compound & system & theory & remark & result \\
\hline
a-Al₂O₃ with a surface OH coverage of 7.2 per nm² & reaction [C2H2N3]H* + MoCl5 → [C2H2N3]MoCl4* + HCl at a full inhibitor layer of 1,2,4-triazole (bound by triazole + OH* → C2H2N3* + H2O; 2.7 per nm²), less one molecule per cell,, A = 1.11 nm² per cell & optB88-vdW//r2SCAN+rVV10 & not checked against measurements; an unconfirmed saddle; one patch of a glass that a learned potential made; the slab has a lower form & transition-state energy relative to the separated reactants 1.17 eV; activation energy E_a referenced to the adsorbed state 3.01 eV \\
amorphous Si₄₀O₇₀ cell representing SiOₓ at x = 1.75 & reaction Si-O + H2O → Si-OH + H-O of one molecule with one Si-O bond, 3-bond average, typical sites & rev-vdW-DF2 on r2SCAN+rVV10 geometries & barely checked against measurements; the glass is a bond-switching model; probably about 0.2 eV too low, to judge by coupled cluster on molecules; a higher saddle may lie on the way; at some sites a higher saddle may lie on the way & E(TS) − E(free molecule) − E(empty glass) 1.33 eV; barrier to reaction from the molecule's energetically most favourable state beside the bond 1.76 eV \\
Si(100)-(2×1):H with one H per dimer atom & reaction Si-H* + Ru(tmm)(CO)3 → Si-Ru(CO)3(tmm·H)* (Ru(tmm)(CO)3 = tricarbonyl(trimethylenemethane)ruthenium) at a full inhibitor layer of butylphosphonic acid (bound by BuPO3H2 + H* → PC4H10O3* + H2; 5.1 per nm²), less one molecule per cell,, A = 1.18 nm² per cell & rev-vdW-DF2//r2SCAN+rVV10 & not checked against measurements; a surface atom is drawn up, over an unknown barrier; from a constrained structure, not a true saddle; other bonds change too & transition-state energy relative to the separated reactants 5.17 eV; activation energy E_a referenced to the adsorbed state 5.67 eV; E_TS(inhibited) − E_TS(uninhibited), each at its best site 3.99 eV \\
bare Mo(110) surface & reaction C4H11OSi* + H2 → SiMe3(OMe) + H* at a full inhibitor layer of methoxytrimethylsilane (bound by SiMe3(OMe) → SiC4H11O* + ½ H2; 2.6 per nm²), A = 1.54 nm² per cell & optB88-vdW//r2SCAN+rVV10 & r2SCAN+rVV10 missed its lab check on layers' densities and losses; a barrierless path may exist; a higher saddle may lie on the way; a lower path may exist; the saddle covers only part of the step & transition-state energy relative to the separated reactants 0.26 eV; highest energy barrier from a minimum lying on the path itself 1.63 eV \\
a-SiO₂ with a surface OH coverage of 4.1 per nm² & reaction O-[C6H15Si]* + HfCl4 → O-HfCl3* + [C6H15Si]Cl at a full inhibitor layer of butyl(dimethylamino)dimethylsilane (bound by SiMe2(nBu)(NMe2) + H* → SiC6H15* + C2H7N; 2.1 per nm²), less one molecule per cell,, A = 1.45 nm² per cell & optB88-vdW//r2SCAN+rVV10 & not checked against measurements; one patch of a glass that a learned potential made; the slab has a lower form & transition-state energy relative to the separated reactants 0.50 eV; activation energy E_a referenced to the adsorbed state 1.53 eV; reaction energy with the products still adsorbed, referenced to the separated reactants -0.57 eV; overall reaction energy, separated reactants to separated products 0.07 eV \\
bare Ru(0001) surface & reaction Ru(tmm)(CO)3 → Ru(tmm)(CO)2* + CO* (Ru(tmm)(CO)3 = tricarbonyl(trimethylenemethane)ruthenium) at a full inhibitor layer of butylamine (bound by BuNH2 → C4H10N* + ½ H2; 2.5 per nm²), A = 1.57 nm² per cell & r2SCAN+rVV10 & not checked against measurements; from a constrained structure, not a true saddle; the inhibitors move aside, over an unknown barrier; the top may be a constrained point on the way into the layer & transition-state energy relative to the separated reactants 0.29 eV; E_TS(inhibited) − E_TS(uninhibited), each at its best site 4.23 eV \\
porous OSG (SiCOH) with CH3/Si = 2/3 (Si₂₇C₁₈O₄₅H₅₄ cell) & reaction Si-CH3 + HF → Si-F + CH4 of one molecule with one Si-CH3 bond, for one 1.84 Å Si–C bond selected for low product energy, attacked Si coordinated by 3 O and 1 C, leaving C by 3 H and 1 Si, at 109°, 111° and 113° to the breaking bond & PBE0-D3(BJ) on r2SCAN+rVV10 geometries & barely checked against measurements; the glass is a bond-switching model; probably about 0.2 eV too low, to judge by coupled cluster on molecules & E(TS) − E(free molecule) − E(empty glass) 1.65 eV; barrier to reaction from the molecule's energetically most favourable state beside the bond 1.72 eV \\
clean TiN(100) & reaction [C4H7O]* + MoF6 → F* + [C4H7O]MoF5* at a full inhibitor layer of butanal (bound by butanal → C4H7O* + ½ H2; 5.6 per nm²), A = 1.78 nm² per cell & rev-vdW-DF2//r2SCAN+rVV10 & not checked against measurements; from a constrained structure, not a true saddle; the top may be a constrained point on the way into the layer & transition-state energy relative to the separated reactants 0.24 eV \\
NH₂/NH-terminated amorphous Si₃N₄ (4.3 NH₂/nm², 4.3 NH/nm²) & reaction RuO4 → RuO4* (in which the surface's Si-N bond parts) at a full inhibitor layer of acetic acid (bound by AcOH + NH2* → C2H3O2* + NH3; 4.3 per nm²), A = 1.16 nm² per cell & rev-vdW-DF2//r2SCAN+rVV10 & not checked against measurements; from a constrained structure, not a true saddle; its edge-sharing tetrahedra may be unusually reactive; its electronic state is in doubt; one patch of a glass that a learned potential made; the slab has a lower form & transition-state energy relative to the separated reactants 3.73 eV; activation energy E_a referenced to the adsorbed state 4.27 eV; E_TS(inhibited) − E_TS(uninhibited), each at its best site 3.40 eV \\
bare W(110) & reaction [C5H7O2]* + MoF6 → F* + [C5H7O2]MoF5* at a full inhibitor layer of acetylacetone (enol) (bound by Hacac → C5H7O2* + ½ H2; 2.7 per nm²), 1.48 nm² cell & rev-vdW-DF2//r2SCAN+rVV10 & not checked against measurements; from a constrained structure, not a true saddle; its electronic state is in doubt & transition-state energy relative to the separated reactants 0.11 eV \\
bare Cu(111) & reaction Hf(NO3)4 → HfN4O12* (with its ring open) at a full inhibitor layer of aniline (bound by aniline → C6H6N* + ½ H2; 5.4 per nm²), less one molecule per cell,, 1.48 nm² cell & optB88-vdW//r2SCAN+rVV10 & not checked against measurements; from a constrained structure, not a true saddle; the top may be a constrained point on the way into the layer & transition-state energy relative to the separated reactants 1.38 eV \\
a-HfO₂ with a surface OH coverage of 6.7 per nm² & reaction [C2H5S]* + Hf(NMe2)4 → NMe2* + [C2H5S]Hf(NMe2)3 (Hf(NMe2)4 = tetrakis(dimethylamido)hafnium) at a full inhibitor layer of ethanethiol (bound by EtSH + OH* → C2H5S* + H2O; 3.3 per nm²), less one molecule per cell,, A = 1.19 nm² per cell & rev-vdW-DF2//r2SCAN+rVV10 & not checked against measurements; an unconfirmed saddle; one patch of a glass that a learned potential made & transition-state energy relative to the separated reactants -0.42 eV; activation energy E_a referenced to the adsorbed state 0.64 eV \\